Computed values

Calculations on As on Si's site near the interface of SiO2 on Si3N4 (1.1 Å into the amorphous SiO2 from interface 2, at a site bonded to 1 N + 3 O) with TASK (remark: one site in one model; the same calculation in HSE06 missed its lab check) yield a +1/0 trap level above the valence band edge of amorphous Si3N4 of 0.30 eV and a 0/-1 trap level above the valence band edge of amorphous Si3N4 of 0.62 eV.
With hybrid DFT (HSE06), we obtain for an Al vacancy near the interface of Si3N4 on the polar faces of Al0.25Ga0.75N (3.9 Å into the Al0.25Ga0.75N from interface 2, the N face, (000-1), of Al0.25Ga0.75N against Si3N4, at a site bonded to 4 N) (remark: one site in one model; this method missed its lab check) a 0/-1 trap level above the valence band edge of amorphous Si3N4 of 1.15 eV and an Ec − E(0/-1), amorphous Si3N4 of 3.30 eV.
With hybrid DFT (HSE06), we obtain for an N vacancy near the interface of Si3N4 on polar GaN surfaces (GaN side of interface 2, the N-face (000-1) of GaN facing Si3N4, 6.0 Å in, 4 Ga neighbours) (remark: one site in one model; a metastable level; this method missed its lab check) a +2/+1 trap level above the valence band edge of amorphous Si3N4 of 0.16 eV and an Ec − E(+2/+1), amorphous Si3N4 of 4.28 eV.
With TASK, we obtain for hydrogen interstitial close to the amorphous Al2O3/amorphous Si3N4 interface (amorphous Al2O3 layer, 0.5 Å away from interface 2, bonded to 1 oxygen when the charge is +1 and to 2 aluminum when it is -1) (remark: one site in one model; its depth differs with its charge; the same calculation in HSE06 missed its lab check) a +1/-1 trap level above the valence band edge of amorphous Si3N4 of 1.15 eV.